First-principles data

Mg3Sc4Rh (P4/mmm), neutral Sc vacancy (13-fold site), 32-atom cell | r2SCAN | density of states within about 0.4 eV of the Fermi level: 0.812 states/eV per atom | spin polarisation near the Fermi level: 11.97 % | largest spin moment on one atom: 0.481 μB